Q: What does r2SCAN meta-GGA give for the (100) surface of Sr3BiMnFeSb2O12 [Cc]?
A: The surface energy is 1.1 J m⁻².